Calculated properties

When polar orthorhombic (Pca21) Hf0.5Zr0.5O2 with Er on 12.5% of the cation sites and compensating vacancies on 3.12% of the O sites (stress-free, one quasi-random Hf14Zr14Er4O62 cell, uniform polarization reversal with the polar and spacer layers swapping roles) is calculated with r2SCAN (remark: the same calculation in r2SCAN+rVV10 missed its lab check; real films switch at far lower fields), the intrinsic coercive field from the path's steepest slope (forward) is 6.5 MV/cm and the intrinsic coercive field from the path's steepest slope (backward) is 0.8 MV/cm.
We ran PBEsol ΔSCF on r2SCAN+rVV10 geometries on an F atom (bonded to Al of the surface) of reacted HF (split into F (on Al) and H (on O)) on amorphous Al2O3 bearing 7.2 OH groups per square nanometer (θ = 0.90 nm⁻²) (remark: not checked against measurements; one small patch, and a learned potential made the glass; the surface is metastable, as it has a lower form; other products may be lower) and found that its core-level F 1s binding-energy shift (relative to F bonded to H in gaseous HF) is -4.41 eV.